DFT-r2SCAN gives Pd4BaSi2 (#136) a ⟨q_Bader⟩(Ba) of 1.20 e, a ⟨q_Bader⟩(Pd) of -0.48 e and a ⟨q_Bader⟩(Si) of 0.35 e.
DFT-r2SCAN predicts that SnPd2La5 (#140) has a ⟨q_Bader⟩(La) of 1.09 e, a ⟨q_Bader⟩(Pd) of -1.74 e and a ⟨q_Bader⟩(Sn) of -1.99 e.
DFT-r2SCAN gives MgPd6Zn (P4/mmm) a ⟨q_Bader⟩(Mg) of 1.62 e, a ⟨q_Bader⟩(Pd) of -0.37 e and a ⟨q_Bader⟩(Zn) of 0.58 e.
r²SCAN+rVV10 predicts that C9H10O4 (#2) has a ⟨q_Bader⟩(C) of 0.40 e, a ⟨q_Bader⟩(H) of 0.12 e and a ⟨q_Bader⟩(O) of -1.20 e.
DFT-r2SCAN predicts that Cu2Pd2ZrHf2As4 (#6) has a ⟨q_Bader⟩(Hf) of 1.68 e, a ⟨q_Bader⟩(Zr) of 1.55 e, a ⟨q_Bader⟩(Pd) of -0.51 e, a ⟨q_Bader⟩(Cu) of 0.02 e and a ⟨q_Bader⟩(As) of -0.98 e.
DFT-r2SCAN gives AlCu3La4 (#25) a ⟨q_Bader⟩(La) of 1.07 e, a ⟨q_Bader⟩(Cu) of -1.17 e and a ⟨q_Bader⟩(Al) of -0.76 e.
r²SCAN+rVV10 predicts that Sr2SnTe3 (Immm) has a ⟨q_Bader⟩(Sr) of 1.47 e, a ⟨q_Bader⟩(Sn) of 0.77 e and a ⟨q_Bader⟩(Te) of -1.24 e.
r²SCAN+U gives MnK2Si4O10 (#2) a ⟨q_Bader⟩(K) of 0.88 e, a ⟨q_Bader⟩(Mn) of 1.56 e, a ⟨q_Bader⟩(Si) of 3.33 e and a ⟨q_Bader⟩(O) of -1.67 e.
DFT-r2SCAN gives Ta5Nb5Ir2 (C2/m) a ⟨q_Bader⟩(Ta) of 0.23 e, a ⟨q_Bader⟩(Nb) of 0.47 e and a ⟨q_Bader⟩(Ir) of -1.75 e.
DFT-r2SCAN gives Zn4O3S (#121) a ⟨q_Bader⟩(Zn) of 1.20 e, a ⟨q_Bader⟩(O) of -1.27 e and a ⟨q_Bader⟩(S) of -0.98 e.
DFT-r2SCAN predicts that Ruddlesden–Popper Ru3Sr4O10 (#64) has a ⟨q_Bader⟩(Sr) of 1.62 e, a ⟨q_Bader⟩(Ru) of 1.83 e and a ⟨q_Bader⟩(O) of -1.19 e.
DFT-r2SCAN gives L12 Pt3Tm a ⟨q_Bader⟩(Tm) of 1.74 e and a ⟨q_Bader⟩(Pt) of -0.58 e.
DFT-r2SCAN predicts that Al3Ir2NiTiSc2 (#38) has a ⟨q_Bader⟩(Sc) of 1.56 e, a ⟨q_Bader⟩(Ti) of 1.47 e, a ⟨q_Bader⟩(Ni) of -3.05 e, a ⟨q_Bader⟩(Ir) of -2.79 e and a ⟨q_Bader⟩(Al) of 1.35 e.
DFT-r2SCAN predicts that Ru3CoCa2B4 (#115) has a ⟨q_Bader⟩(Ca) of 1.45 e, a ⟨q_Bader⟩(Co) of -0.10 e, a ⟨q_Bader⟩(Ru) of -0.47 e and a ⟨q_Bader⟩(B) of -0.35 e.
DFT-r2SCAN predicts that Cr5Mo (#65) has a ⟨q_Bader⟩(Mo) of -0.42 e and a ⟨q_Bader⟩(Cr) of 0.08 e.
DFT-r2SCAN gives AlNiSm3S7 (#173) a ⟨q_Bader⟩(Sm) of 1.98 e, a ⟨q_Bader⟩(Ni) of 0.82 e, a ⟨q_Bader⟩(Al) of 2.36 e and a ⟨q_Bader⟩(S) of -1.30 e.
r²SCAN+rVV10 predicts that Bi4BaO6Cl2 (#139) has a ⟨q_Bader⟩(Ba) of 1.59 e, a ⟨q_Bader⟩(Bi) of 1.84 e, a ⟨q_Bader⟩(O) of -1.25 e and a ⟨q_Bader⟩(Cl) of -0.73 e.
r²SCAN+U+rVV10 predicts that Fe(BF4)3 (P63/m) has a ⟨q_Bader⟩(Fe) of 2.23 e, a ⟨q_Bader⟩(B) of 2.52 e and a ⟨q_Bader⟩(F) of -0.82 e.
DFT-r2SCAN predicts that Bi3ZnHf5 (#193) has a ⟨q_Bader⟩(Hf) of 1.07 e, a ⟨q_Bader⟩(Zn) of -1.23 e and a ⟨q_Bader⟩(Bi) of -1.38 e.
DFT-r2SCAN predicts that Ni4YbCaGe2 (#187) has a ⟨q_Bader⟩(Ca) of 1.39 e, a ⟨q_Bader⟩(Yb) of 1.43 e, a ⟨q_Bader⟩(Ni) of -0.51 e and a ⟨q_Bader⟩(Ge) of -0.39 e.
DFT-r2SCAN predicts that Ga2Fe3La5 (#199) has a ⟨q_Bader⟩(La) of 0.93 e, a ⟨q_Bader⟩(Fe) of -0.96 e and a ⟨q_Bader⟩(Ga) of -0.87 e.
DFT-r2SCAN predicts that Ta3SiS6 (P63/mcm) has a ⟨q_Bader⟩(Ta) of 1.66 e, a ⟨q_Bader⟩(Si) of 1.14 e and a ⟨q_Bader⟩(S) of -1.02 e.
DFT-r2SCAN gives ZrNbZn17 (R3m) a ⟨q_Bader⟩(Zr) of 1.44 e, a ⟨q_Bader⟩(Nb) of 0.92 e and a ⟨q_Bader⟩(Zn) of -0.14 e.
DFT-r2SCAN predicts that In3Pt2Ti2Sc (#38) has a ⟨q_Bader⟩(Sc) of 1.57 e, a ⟨q_Bader⟩(Ti) of 1.42 e, a ⟨q_Bader⟩(Pt) of -1.80 e and a ⟨q_Bader⟩(In) of -0.27 e.
DFT-r2SCAN predicts that ordered Hf0.5Zr0.5O2 (#14) has a ⟨q_Bader⟩(Hf) of 2.75 e, a ⟨q_Bader⟩(Zr) of 2.72 e and a ⟨q_Bader⟩(O) of -1.37 e.
r²SCAN+U predicts that AlNiCuF6 (#163) has a ⟨q_Bader⟩(Cu) of 0.88 e, a ⟨q_Bader⟩(Ni) of 1.47 e, a ⟨q_Bader⟩(Al) of 2.63 e and a ⟨q_Bader⟩(F) of -0.83 e.
r²SCAN+rVV10 gives Ge2S5 (#2) a ⟨q_Bader⟩(Ge) of 1.37 e and a ⟨q_Bader⟩(S) of -0.55 e.
DFT-r2SCAN gives AlHfNi2 (#194) a ⟨q_Bader⟩(Ni) of -1.66 e, a ⟨q_Bader⟩(Hf) of 1.67 e and a ⟨q_Bader⟩(Al) of 1.65 e.
DFT-r2SCAN gives BiCo2Ti8 (#12) a ⟨q_Bader⟩(Ti) of 0.78 e, a ⟨q_Bader⟩(Co) of -2.35 e and a ⟨q_Bader⟩(Bi) of -1.55 e.
DFT-r2SCAN gives K5HF4 (#12) a ⟨q_Bader⟩(K) of 0.85 e, a ⟨q_Bader⟩(H) of -0.76 e and a ⟨q_Bader⟩(F) of -0.87 e.
DFT-r2SCAN gives Au4Mg5Ge (#123) a ⟨q_Bader⟩(Mg) of 1.61 e, a ⟨q_Bader⟩(Au) of -1.66 e and a ⟨q_Bader⟩(Ge) of -1.41 e.
DFT-r2SCAN predicts that Zn5Cu4Sc2 (#69) has a ⟨q_Bader⟩(Sc) of 1.60 e, a ⟨q_Bader⟩(Cu) of -0.56 e and a ⟨q_Bader⟩(Zn) of -0.19 e.